Simulation summary

Ga-doped tetragonal (P42/nmc) ZrO2 with Ga on 12.5% of cation sites and compensating vacancies on 3.12% of O sites, epitaxially strained to the (111) plane of the polar phase at -2% biaxial strain, in its own lowest-energy orientation, single Zr28Ga4O62 SQS / r2SCAN+rVV10 (remark: this method missed its lab check; the tetragonal cell is distorted, and is tetragonal only on average) / mean static dielectric constant at fixed strain 26.7 / static κ normal to the film at fixed strain, fourfold axis about 55° off the film normal 25.8 / smallest eigenvalue of the static εr tensor at zero strain change 23.1 / intermediate principal static dielectric constant (strain-clamped) 26.5 / ε_max^S (static, largest principal value) 30.6
dehydrated amorphous SiO2 with 1.4 free OH groups per nm² and strained, exposed Si atoms, reaction PH2(tBu) → PH(tBu)* + H* (opening one of the surface's Si-O bonds; PH2(tBu) = (tert-butyl)phosphine), 10 Pa gas pressure, 1.45 nm² cell / transition-state theory on ωB97M-V//r2SCAN+rVV10 (remark: r2SCAN+rVV10 missed its lab check on sticking probabilities; one patch of a glass that a learned potential made; the slab has a lower form; with estimated vibrations) / log10 of the rate constant from the adsorbed state in s⁻¹ at 250 °C 0.7
reaction Ru(C2H5)Cp(CO)2* → Ru(C2H5)(CO)2* + (Cp)* on Ru(0001) precovered with 7.5 NH per nm², lateral cell area: 1.59 nm² / optB88-vdW//rev-vdW-DF2 (remark: the same calculation in rev-vdW-DF2 missed its lab check on clean surfaces' barriers) / transition-state energy relative to the adsorbed reactant 1.64 eV / Ea,app (from the gas-phase reactant) -0.10 eV
amorphous HfO2 with a surface F density of 6.7 nm⁻², reaction F* + SiMe3(NMe2) → NMe2* + SiMe3F (SiMe3(NMe2) = (dimethylamino)trimethylsilane), 10 Pa gas pressure, 1.19 nm² cell / transition-state theory on optB88-vdW//r2SCAN+rVV10 (remark: not checked against measurements; one patch of a glass that a learned potential made; the slab has a lower form) / decadic logarithm of the rate constant for release of the gaseous product from the surface in s⁻¹ at 250 °C 13.0
amorphous Al2O3 with 7.2 OH per 100 Å² of surface, reaction O-[C4H12NSi]* + MoO2Br2 → O-MoOBr2(O[C4H12NSi])* at a full inhibitor layer of bis(dimethylamino)dimethylsilane (bound by SiMe2(NMe2)2 + H* → SiC4H12N* + C2H7N; 1.8 per nm²), slab cell with a surface area of 1.11 nm² / HSE06-D3(BJ)//r2SCAN+rVV10 (remark: not checked against measurements; from a constrained structure, not a true saddle; one patch of a glass that a learned potential made; the slab has a lower form) / transition-state energy referenced to the reactants at infinite separation 1.11 eV / activation barrier relative to the adsorbed state 2.64 eV
thermal NiAl ALD on the Al/Ni-terminated (110) face of NiAl with (η⁵-C5H5)Ni(NO) in the first half-cycle and AlH(CH3)2 in the second, doses: 10 Pa for 2 s then 100 Pa for 10 s, with 5 s purges / a mean-field microkinetic model on rev-vdW-DF2 (worse than guessing on published processes) (remark: this model missed its lab check; the model has no sink for the precursor's carbon, so any that stays limits growth; saturation is unsure, as dense layers rebuild the surface; no growth of NiAl, with solid C favoured; that may be false, as this functional puts deposition too far uphill; not yet steady) / net Al growth per cycle at 200 °C 0.00 atoms/nm² / net Ni growth per cycle at 200 °C 0.00 atoms/nm²
first intermediate in the aqueous cleavage of the Si-O bond of Si(NH2)(OH)2-OSiH3 (a cluster model of silicon oxynitride) by acid hydrolysis with H3O⁺, 3 further explicit waters, etchant at 1 mol/L, associative path; at this point: adduct / B3LYP-D4/C-PCM / internuclear distance of the scissile Si–O bond to the leaving group 1.640 Å
a-InGaZnO4 (low density, 5.53 g/cc), O atom (neighbours Ga at 1.85 Å (which has 3 O), Ga at 1.86 Å (5 O), Zn at 2.00 Å (4 O); 2.99 Å from the defect) at an O vacancy (charge +1; the missing O was bonded to 1 In and 2 Ga; nearest metals Ga at 1.7 Å, In at 2.2 Å, Ga at 2.5 Å, Zn at 3.0 Å and Ga at 3.5 Å) / HSE06 on r2SCAN geometries (remark: a learned potential made the glass; it may ionize in a larger cell; this form is never the stable one in HSE06) / local s spin magnetization inside the PAW sphere 0.006 electrons / atomic p spin population (PAW sphere) 0.051 electrons
dissociative electron attachment to gas-phase RhOCl yielding RhCl⁻ + O / B2GP-PLYP-D3(BJ)//ωB97X-D3(BJ) (remark: not checked against measurements) / reaction threshold energy from thermochemistry at 0 K 2.64 eV
gas-phase dissociative electron attachment e⁻ + MeNO2 → NO2 + CH3⁻, parent molecule: nitromethane / B2GP-PLYP-D3(BJ)//ωB97X-D3(BJ) (remark: not checked against measurements) / reaction threshold energy from thermochemistry at 0 K 2.47 eV
yttrium–bismuth neutral-atom pair in isolation, most stable electronic state found, E = 0 for the dissociated atoms / scalar-relativistic Hartree-Fock (remark: not checked against measurements) / interaction energy at a separation of 0.8 Å 756.2 eV / interaction energy at a separation of 0.9 Å 471.1 eV / interaction energy at a separation of 1 Å 303.9 eV
pristine Mo(110), C atom (in C4H12NSi; bonded to 3 H and N; one of 2 alike) of reacted SiMe3(NMe2) (split into C4H12NSi (on Mo) and CH3 (on Mo)), coverage 0.89 × 10¹⁴ cm⁻² / RPBE ΔSCF on r2SCAN+rVV10 geometries (remark: not checked against measurements; other products may be lower) / shift in carbon 1s binding energy, after adding the work function of the surface without adsorbate, from that of C bonded to 3 H and one N in N,N-dimethyltrimethylsilylamine vapour -1.04 eV